Simulation summary

| Compound | Case | Theory | Eigenvalue of A(¹H) closest to zero [MHz] | ¹H A-tensor principal component of second-largest magnitude [MHz] | ¹H principal hyperfine coupling constant (largest in magnitude) [MHz] |
|---|---|---|---|---|---|
| diamond (carbon) | hydrogen at an interstitial site paired with a magnesium substitutional, charge +1, spin 1, about C3v symmetry, nucleus: H with 1 C at 1.01 Å and 1 Mg at 1.58 Å, part of the defect, 2.22 Å from the atom with the most spin | HSE06 | 1.69 | 2.74 | 2.74 |
| θ-aluminum(III) oxide | hydrogen at an interstitial site paired with a vacancy on the aluminum sublattice, charge +1, spin 3/2, on the Al site with 4 O at a mean 1.77 Å, about Cs symmetry, nucleus: H with 1 O at 0.96 Å, part of the defect, 6.31 Å from the atom with the most spin | HSE06 | -0.53 | -1.23 | 1.71 |